Calculated properties

Sc2TaNbGe2 [P-4m2] was studied in r2SCAN, where its density of states within about 0.2 eV of the Fermi level equals 0.920 states/eV per atom. Within LDA, BiInO2 [C2/m] is found to have a density of states within about 0.4 eV of the Fermi level of 0.148 states/eV per atom.